Computed values

compound & space group & theory & formation enthalpy [eV/atom] \\
\hline
TaIrCoNi & Pmmm, No. 47 & DFT-PBEsol & -0.4 \\